Simulation summary

Ag5Cu [P-3m1], Li substituting for Cu, 1 in 4 by PBEsol → density of states within about 0.4 eV of the Fermi level 0.250 states/eV per atom
Ti4Pt4GeSi3 [R3m], neutral Ti vacancy (site 1 of 4), 36-atom cell by r2SCAN+rVV10 (remark: doubtful) → net spin moment of the cell 2 μB
CaLaAgSe$_{3}$ [P2$_{1}$/m] by r2SCAN → calculated band gap 1.20 eV
Al$_{6}$P$_{5}$Sb [C2], (100) face, 5.9 Å film by MACE-MPA-0+D3(BJ) (machine-learned potential) → surface energy 1.08 J/m2
CoNi$_{2}$Al$_{2}$, (10-11)-cut slab, about 9 Å thick (on the ordered crystal's own axes), with In for the outermost Al by r2SCAN → density of states within about 0.2 eV of the Fermi level 0.705 states/eV per atom
Hf$_{4}$BN$_{3}$ [Pm-3m], point defect $\mathrm{N_{i}}^{×}$, 32-atom cell by LDA → density of states within about 0.4 eV of the Fermi level 0.249 states/eV per atom
AgAl [C2/m], (100) face, 8.2 Å film by PET-MAD-S 1.6 (machine-learned potential) → surface energy 1.11 J/m2
TlSbTeO$_{6}$ [P312] by r2SCAN → calculated smallest direct gap 2.516 eV
NbW$_{3}$ [Fm-3m], point defect $\mathrm{V_{W}}^{×}$ (next to 4 Nb and 4 W), 32-atom cell, W-rich by PET-OMat-S (machine-learned potential) → formation energy 3.49 eV
Zr$_{4}$Ni$_{7}$PdSb$_{4}$ [Cmc2$_{1}$], far pair by HSE06 → density of states within about 0.4 eV of the Fermi level 0.433 states/eV per atom
HfPt$_{2}$S$_{6}$ [R-3], point defect $\mathrm{Bi_{Hf}}$, 1 in 4 by HSE06+D3(BJ) → calculated gap between filled and empty levels 0.478 eV, largest spin moment on one atom 0.110 μB
rhombohedral perovskite LaAlO$_{3}$, point defect $\mathrm{Ag_{Al}}$, 1 in 8 by r2SCAN+D3(BJ)-ATM → net spin moment of the cell 2 μB, largest spin moment on one atom 0.841 μB
Cs$_{2}$NaMnH$_{6}$ [P-3m1], (11-20) face, 9.3 Å film by r2SCAN+rVV10 → ionization potential 1.83 eV
ScNi$_{2}$Zn [P4/mmm], (110) face, 6.6 Å film by r2SCAN → work function 4.17 eV
rocksalt CrN, (001) face, 6.1 Å film by PBEsol+SOC (remark: not the ground state) → work function 4.10 eV
RbNbOBr4 [C2], Ba substituting for Rb, 1 in 4 by r2SCAN+D3(BJ) → substitution energy -2.12 eV